Calculated properties

| Crystal | Symmetry | Functional | Result | observed |
|---|---|---|---|---|
| AlCu₂GaSe₄ | P222₁ | HSE | calculated band gap 1.8 eV | CuAl0.5Ga0.5Se2 (alloy): band gap = 2.21 eV (single crystal, 10 K, from A exciton series, wavelength-modulated reflectivity) |
| Cl₉Cs₃Lu₂ | P3̄m1 | GGA-PBE | volume 34 Å³/atom | - |